{"compound": "tetragonal lead zirconate titanate 50/50", "space_group": "I4mm", "method": "r²SCANh", "calculated band gap Eg [eV]": 3.53}
{"compound": "tetragonal ordered In0.5Ga0.5Sb", "space_group": "P-4m2", "system": "Ge replacing In, 12.5% Ge substitution", "method": "DFT (PBEsol)", "calculated HOMO-LUMO energy gap ΔEHL [eV]": 0.000}
{"compound": "Ag2Se", "space_group": "P212121", "system": "(001) surface, 15.4 Å film", "method": "DFT (PBEsol)", "remark": "doubtful: it includes the strain energy of another functional's geometry", "γ_surf [J m⁻²]": 0.58}
{"compound": "tetragonal Ag1 Cu1 Ti2(110) surface", "space_group": "P4mm", "system": "8.9 Å slab", "method": "DFT-LDA", "calculated band gap Eg [eV]": 0.00}
{"compound": "orthorhombic C1 N2 Ta3(010) surface", "space_group": "Amm2", "system": "18.3 Å slab", "method": "DFT (PBEsol)", "electron work function [eV]": 4.48}
{"compound": "2H-carborundum", "method": "HSE06@PBE", "calculated largest Eg near the Fermi energy [eV]": 3.224, "calculated HOMO-LUMO energy gap ΔEHL [eV]": 3.224, "measured": "band gap 3.3 eV (2H, indirect)"}
{"compound": "Mg2HgZn2Te5", "space_group": "R3m", "system": "(11-20) surface, 4.5 Å film", "method": "PET-OMat-S (machine-learned potential)", "γ_surf [J m⁻²]": 0.18}
{"compound": "magnesium metasilicate", "system": "(100)-cut slab, thickness ≈ 12 Å, indices referred to the ordered cell, S substituted for the outermost O", "method": "DFT (PBE)", "electron affinity χ [eV]": 3.32}
{"compound": "hexagonal O4 Ta1 W1", "space_group": "P-6m2", "method": "rVV10", "remark": "doubtful", "density of states N(E) averaged over approximately EF ± 0.4 eV [states/eV per atom]": 0.344}
{"compound": "monoclinic Bi1 Sb3 Te6", "space_group": "Cm", "system": "neutral Te vacancy defect (site 4 of 6), 30-atom host supercell, chemical potentials taken from the elemental phases", "method": "MACE-MPA-0 (machine-learned potential)", "remark": "doubtful: it includes the strain energy of another functional's geometry", "energy of formation [eV]": 0.57}
{"compound": "monoclinic Al1 B1 P2(100) surface", "space_group": "C2/m", "system": "17.7 Å slab", "method": "PET-OMAD-S (machine-learned potential)", "γ_surf [J m⁻²]": 0.75}
{"compound": "monoclinic ordered Ge2.5Si0.5N4", "space_group": "Pm", "system": "neutral Ge vacancy defect (site 5 of 5), periodic cell with 28 atoms", "method": "DFT (PBEsol)", "mean outward relaxation of the nearest neighbours around the defect [angstrom]": 0.003, "maximum host-atom displacement [angstrom]": 0.184}